Simulation summary

Q: What does MACE-MPA-0 (machine-learned potential) give for Ga2B2N2SbAs in Pm?
A: The bulk elastic modulus is 84 GPa.

Q: What does DFT-PBEsol give for Sn3Si5GeC9 in P31m?
A: The bulk elastic modulus is 181 GPa.